r2SCAN+rVV10 predicts that the C32H24N2O8Rh2(001) surface [C2/m] (terminated by H over C, 2 H, 2 C, 2 C, 2 H, C, H, C, C, 2 H and C2O2) has a surface energy of 0.1 J/m2. r2SCAN+rVV10 with HSE06 band edges predicts that Ni substituting for Mg in MgCd2ZnSe4 [I-4] (Δμ at the growth limit of lowest defect ΔHf) has a formation energy with Fermi level in mid gap of 0.54 eV. r2SCAN predicts that the Ti2S3(11-23) surface [R-3] (terminated by a half-occupied layer of Ti over 3 S) has a tensile surface stress averaged over directions of 0.3 N/m. HSE06 predicts that Co on Ca's site in Ca2SiSe4 [Pnma] (site 4a at 0 0 0) has a transition level above valence band (+1/0) of 0.27 eV, a transition level below conduction band (+1/0) of 3.19 eV, a transition level above valence band (0/-1) of 2.71 eV and a transition level below conduction band (0/-1) of 0.74 eV. HSE06 gives the SrFe2OS2(031) surface [Pmmn] (terminated by a half-occupied layer of O over 2 S, from the bulk band edges) an electron affinity of 3.5 eV. r2SCAN with HSE06 band edges gives Co on Zn's site in petedunnite (CaZnSi2O6) [C2/c] (in the growth that favours it most) (remark: further charges may be stable) a formation energy with Fermi level at valence band top (charge +1) of -2.04 eV, a formation energy with Fermi level at valence band top (charge 0) of -0.02 eV and a formation energy with Fermi level at valence band top (charge -1) of 5.38 eV. r2SCAN+rVV10 with HSE06 band edges predicts that a Ba monovacancy in BaGeSiS4 [P21/m] (Δμ at the growth limit of lowest defect ΔHf) (remark: further charges may be stable) has a formation energy with Fermi level at valence band top (charge +2) of -0.33 eV, a formation energy with Fermi level at valence band top (charge 0) of 1.52 eV and a formation energy with Fermi level at valence band top (charge -2) of 4.32 eV. r2SCAN with HSE06 band edges predicts that Zn vacancy in ZnRh2Se4 [Fd-3m] (remark: further charges may be stable) has a transition level above valence band (-1/-2) of 0.82 eV and a transition level below conduction band (-1/-2) of 0.51 eV. r2SCAN with HSE06 band edges predicts that In substituting for Si in beta-Si3N4 [P63/m] (Δμ at the growth limit of lowest defect ΔHf) (remark: further charges may be stable) has a formation energy with Fermi level in mid gap of 2.44 eV. r2SCAN+rVV10 with HSE06 band edges gives a Ga monovacancy in Ga2TeS2 [I41md] a unpaired electrons (charge +1) of 0.00, a unpaired electrons (charge -1) of 0.00, a unpaired electrons (charge -2) of 1 and a unpaired electrons (charge -3) of 0.00. r2SCAN gives the rock-salt HoS(110) surface (terminated by a half-occupied layer of HoS over HoS) an outer atoms move out from slab middle (Ho) of -0.30 Å and an outer atoms move out from slab middle (S) of 0.08 Å. r2SCAN with HSE06 band edges predicts that In substituting for C in 4H-SiC (Wyckoff 2b, x = 1/3, y = 2/3, z = 0.44, at the chemical potential limit most favourable to the defect) (remark: further charges may be stable) has a formation energy with Fermi level in mid gap of 9.10 eV. r2SCAN predicts that the Zr3NiRhPdAl3(10-10) surface [P-6] (terminated by Al over ZrNiAl, Al and Rh) has a work function of 4.1 eV. r2SCAN gives a random mixed crystal of Sb0.75Ga1.25O3 [C2/m] (remark: The cell didn't keep the structure that is given, since its atoms moved up to 1.7 Å from their sites, so its values are those of a distorted form) a formation energy of -1.7 eV/atom. r2SCAN+rVV10 gives the (100) surface of Cs3NpO2Cl4 [C2/c] (ending in half a plane of Cs over Cl) a surface energy of 0.2 J/m2. r2SCAN gives the LaSc3(BO3)4(11-1) surface [C2/c] (terminated by 3 O over ScO, from the bulk band edges) an electron affinity of 2.0 eV.